DFT results

Within DFT (r2SCAN), Al2Pd8Hf(010) surface (Immm, orthorhombic) (10.3 Å slab) is found to have an electron work function of 4.5 eV.
A free-standing 2D crystal of VHf3Te8 (R-3m, rhombohedral) (2-layer) was studied in GAM, where its electron work function equals 4.8 eV.
CuCo2Ti3(110) surface (P4/mmm, tetragonal) (8.3 Å slab) was studied in DFT (r2SCAN) (remark: doubtful), where its electron work function equals 4.0 eV.
A slab model of the (10-10) surface of Al3CoNb2 (slab thickness of about 13 Å, surface indexed in the ordered cell) was studied in hybrid DFT (HSE06), where its electron work function equals 4.0 eV.